| compound | case | method | remark | 0/-1 CTL referenced to the VBM of amorphous ZrO2 [eV] |
|---|---|---|---|---|
| interstitial-type O defect near the boundary of non-crystalline ZrO2 on non-crystalline Al2O3 | a-Al2O3 side, 0.9 Å from interface 1, nearest neighbors 2 Al and 1 Zr (q = +2), 3 Al (q = -2) | r²SCAN | one site in one model; a metastable level in HSE06; the defect moves or rebonds away from this site; its depth differs with its charge; the same calculation in HSE06 missed its lab check | 2.05 |